| formula | symmetry | method | atomic volume [Å³/atom] |
|---|---|---|---|
| Sc3RuZn2 | P4/mmm | r2SCAN | 17.8 |